{"compound": "Sc4AsSe3", "space_group": "Pmmm", "method": "r2SCAN+rVV10", "magnetization M [μ_B/atom]": 0.00}
{"compound": "Sn5Se7", "space_group": "C2/m", "method": "r2SCAN+rVV10", "magnetization M [μ_B/atom]": 0.00}